TmNi2B2C (thulium nickel borocarbide) (I4/mmm) | DFT (r2SCAN) | B–C nearest-neighbor distance: 1.49 angstrom | Ni–B nearest-neighbor distance: 2.07 angstrom | Tm–C nearest-neighbor distance: 2.45 angstrom
TlCdI3 (thallium cadmium triiodide) (Pnma) | r2SCAN+rVV10 | Cd–I nearest-neighbor distance: 2.88 angstrom | Tl–I nearest-neighbor distance: 3.54 angstrom
In3SnBi4 (C2/m) | r2SCAN+rVV10 | In–Bi nearest-neighbor distance: 3.08 angstrom | In–Sn nearest-neighbor distance: 3.20 angstrom
Li3Al2 (R-3m) | DFT (r2SCAN) | first-neighbor distance r(Al–Al): 2.70 angstrom | Li–Al nearest-neighbor distance: 2.74 angstrom | first-neighbor distance r(Li–Li): 2.74 angstrom
Rb3LiV2F9 (C2/m) | r2SCAN+U | V–F nearest-neighbor distance: 1.97 angstrom | Li–F nearest-neighbor distance: 2.13 angstrom | Rb–F nearest-neighbor distance: 2.86 angstrom
SrCdInGa2 (I-4m2) | DFT (r2SCAN) | first-neighbor distance r(Ga–Ga): 2.49 angstrom | Cd–Ga nearest-neighbor distance: 2.80 angstrom | In–Ga nearest-neighbor distance: 2.80 angstrom | Sr–Ga nearest-neighbor distance: 3.44 angstrom
LaMo6Te8 (R-3) | r2SCAN+rVV10 | first-neighbor distance r(Mo–Mo): 2.69 angstrom | Mo–Te nearest-neighbor distance: 2.69 angstrom | La–Te nearest-neighbor distance: 3.10 angstrom
CuCdPtO4 (Imma) | DFT (r2SCAN) | Cu–O nearest-neighbor distance: 1.98 angstrom | Pt–O nearest-neighbor distance: 2.02 angstrom | Cd–O nearest-neighbor distance: 2.18 angstrom
KAlGe2O6 (C2/c) | DFT (r2SCAN) | Ge–O nearest-neighbor distance: 1.72 angstrom | Al–O nearest-neighbor distance: 1.73 angstrom | K–O nearest-neighbor distance: 2.57 angstrom
V2NiPt3 (Pmm2) | DFT (r2SCAN) | V–Pt nearest-neighbor distance: 2.55 angstrom | Ni–Pt nearest-neighbor distance: 2.58 angstrom | V–Ni nearest-neighbor distance: 2.64 angstrom
KV3O6(SeO3)2 (P63) | DFT (r2SCAN) | V–O nearest-neighbor distance: 1.65 angstrom | Se–O nearest-neighbor distance: 1.71 angstrom | K–O nearest-neighbor distance: 2.82 angstrom
WSe6AtCl6 (P-1) | r2SCAN+rVV10 | first-neighbor distance r(Se–Se): 2.29 angstrom | W–Cl nearest-neighbor distance: 2.32 angstrom | Se–At nearest-neighbor distance: 2.82 angstrom
Fr2SeO3 (P-3m1) | r2SCAN+rVV10 | O–Se nearest-neighbor distance: 1.70 angstrom | Fr–O nearest-neighbor distance: 2.96 angstrom
CsAuNpSe3 (Cmcm) | r2SCAN+rVV10 | Au–Se nearest-neighbor distance: 2.56 angstrom | Np–Se nearest-neighbor distance: 2.84 angstrom | Cs–Se nearest-neighbor distance: 3.60 angstrom
Ca2LaHfAs4 (P2/m) | r2SCAN+rVV10 | Hf–As nearest-neighbor distance: 2.75 angstrom | Ca–As nearest-neighbor distance: 2.91 angstrom | La–As nearest-neighbor distance: 2.97 angstrom
Cs6Au2I3Br (C2/m) | r2SCAN+rVV10 | Cs–Au nearest-neighbor distance: 3.62 angstrom | Cs–Br nearest-neighbor distance: 3.62 angstrom | Cs–I nearest-neighbor distance: 3.80 angstrom
La4NiIn12 (Im-3m) | DFT (r2SCAN) | Ni–In nearest-neighbor distance: 2.64 angstrom | first-neighbor distance r(In–In): 3.20 angstrom | La–In nearest-neighbor distance: 3.38 angstrom
YSc2Fe (P21/m) | DFT (r2SCAN) | Sc–Fe nearest-neighbor distance: 2.71 angstrom | Y–Fe nearest-neighbor distance: 2.77 angstrom
Sc3Cu2Ga2 (Immm) | DFT (r2SCAN) | first-neighbor distance r(Cu–Cu): 2.37 angstrom | Cu–Ga nearest-neighbor distance: 2.49 angstrom | Sc–Cu nearest-neighbor distance: 2.76 angstrom
CuZn11Ga17 (Cm) | DFT (r2SCAN) | Cu–Ga nearest-neighbor distance: 2.49 angstrom | first-neighbor distance r(Ga–Ga): 2.51 angstrom | Cu–Zn nearest-neighbor distance: 2.52 angstrom | Zn–Ga nearest-neighbor distance: 2.53 angstrom | first-neighbor distance r(Zn–Zn): 2.58 angstrom
YbCo6Ge6 (P6/mmm) | DFT (r2SCAN) | Co–Ge nearest-neighbor distance: 2.44 angstrom | first-neighbor distance r(Ge–Ge): 2.44 angstrom | Yb–Ge nearest-neighbor distance: 2.70 angstrom
LaHfRh2 (Cmcm) | DFT (r2SCAN) | Hf–Rh nearest-neighbor distance: 2.69 angstrom | La–Rh nearest-neighbor distance: 2.93 angstrom
TiVCP (P-3m1) | DFT (r2SCAN) | V–C nearest-neighbor distance: 2.08 angstrom | Ti–C nearest-neighbor distance: 2.14 angstrom | V–P nearest-neighbor distance: 2.42 angstrom
Rb2AgSbS4 (P21/c) | r2SCAN+rVV10 | Sb–S nearest-neighbor distance: 2.34 angstrom | Ag–S nearest-neighbor distance: 2.51 angstrom | Rb–S nearest-neighbor distance: 3.28 angstrom